DFT results

formula	case	theory	remark	ΔE_diss(0 K) [eV]
the gas-phase dissociation InClBr2⁺ → InClBr⁺ + Br	-	ωB97M-V//ωB97X-D3(BJ)	not checked against measurements	0.73
gas-phase dissociation Pt(CO)2(SMe2)⁻ → Pt(CO)2⁻ + Me2S	-	ωB97M-V//ωB97X-D3(BJ)	not checked against measurements	0.23
gas-phase dissociation CuCl(CNMe)⁺ → CuCl + CNMe⁺	CNMe: methyl isocyanide	ωB97M-V//ωB97X-D3(BJ)	not checked against measurements; unsure, as CCSD(T) disagrees; the double hybrid and the other functionals disagree	4.58
gas-phase dissociation Ir(hfac)(C2H4)2⁺ → Ir(hfac)(C2H4) + C2H4⁺	hfac: hexafluoroacetylacetonato	ωB97M-V//ωB97X-D3(BJ)	not checked against measurements	4.90
breakup of the free negative ion TeO2Cl⁻ into TeO2⁻ and Cl fragments	-	ωB97M-V//ωB97X-D3(BJ)	not checked against measurements	3.41
gas-phase fragmentation of FeCl(CO)⁺ to Cl⁺ and neutral Fe(CO)	-	ωB97M-V//ωB97X-D3(BJ)	not checked against measurements; a ground state's spin is unsure	9.96
the gas-phase dissociation RuCl2(CO)⁻ → RuCl(CO)⁻ + Cl	-	ωB97M-V//ωB97X-D3(BJ)	not checked against measurements	4.13
gas-phase dissociation AlCl(OMe)⁺ → Al(OMe)⁺ + Cl	-	ωB97M-V//ωB97X-D3(BJ)	not checked against measurements	4.44
gas-phase dissociation Ti(NMe2)3⁻ → Ti(NMe2)2⁻ + NMe2	-	ωB97M-V//ωB97X-D3(BJ)	not checked against measurements; a ground state's spin is unsure	3.21
gas-phase dissociation ZnMe(OtBu)⁻ → ZnMe + OtBu⁻	-	ωB97M-V//ωB97X-D3(BJ)	not checked against measurements; the ion is at best metastable	1.85
gas-phase dissociation BHMeCl⁺ → BHMe⁺ + Cl	-	ωB97M-V//ωB97X-D3(BJ)	not checked against measurements	1.62
NHBr⁺ formation from gaseous NH2Br⁺ by neutral loss of H	-	ωB97M-V//ωB97X-D3(BJ)	not checked against measurements; a ground state's spin is unsure	4.80
gas-phase dissociation ScCl2(OEt)⁺ → ScCl(OEt) + Cl⁺	-	ωB97M-V//ωB97X-D3(BJ)	not checked against measurements	8.38
gas-phase fragmentation of SiH2Cl2⁺ to H⁺ and neutral SiHCl2	-	ωB97M-V//ωB97X-D3(BJ)	not checked against measurements	6.13
gas-phase dissociation GaMe(SMe)⁻ → Ga(SMe) + CH3⁻	-	ωB97M-V//ωB97X-D3(BJ)	not checked against measurements	2.74
breakup of the loosely bound anionic complex C2H5I⁻ into free H⁻ and neutral CH2ICH2 in vacuum	parent molecule: iodoethane	ωB97M-V//ωB97X-D3(BJ)	not checked against measurements	4.11